rock-salt NbC (Fm-3m), +1.5% uniaxial strain along [111] by PBEsol (remark: without LO-TO splitting) => top optical phonon 534 cm-1; vs experimental value: unstrained NbC (Fm-3m): zone-centre TO phonon = 17 THz (zone-centre optical mode, TO and LO not distinguished)